Calculations on tetragonal MgLa4Cu [P4/mmm] with DFT (PBEsol) yield an enthalpy of formation of 0.0 eV/atom.
With WC, we obtain for Mo2N [R-3m] (at 8 GPa) (remark: without LO-TO splitting) a top zone-centre optical mode of 657 cm^-1.